DFT results

AlN (#186), ordered substitutional alloy with B occupying 1/8 of the Al sites, wurtzite structure, neutral Al7BN8 cell of symmetry P3m1, in tension along [0001], other stresses relaxed by DFT-r2SCAN => shortest B–N bond length at peak stress among bonds present in the unstrained crystal 1.65 angstrom, length of the longest original B–N bond at the stress maximum 1.97 angstrom, shortest Al–N bond length at peak stress among bonds present in the unstrained crystal 1.86 angstrom, length of the longest original Al–N bond at the stress maximum 2.05 angstrom
BN (#216), in tension along [110], other stresses relaxed by DFT-r2SCAN (remark: past the first instability in r2SCAN) => shortest B–N bond length at peak stress among bonds present in the unstrained crystal 1.51 angstrom, length of the longest original B–N bond at the stress maximum 1.82 angstrom